First-principles data

Calculations on AgSnF7 (#8) with HSE06 yield a calculated band gap Eg of 2.18 eV.

Calculations on Rb3Cl2 (#164) with PBE yield a calculated band gap Eg of 0.00 eV.

With HSE06, we obtain for strontiofluorite (SrF2) a calculated band gap Eg of 9.02 eV.

With DD-r2SCANH with spin-orbit coupling, we obtain for RbNaPbO3 (#15) a calculated band gap Eg of 3.96 eV.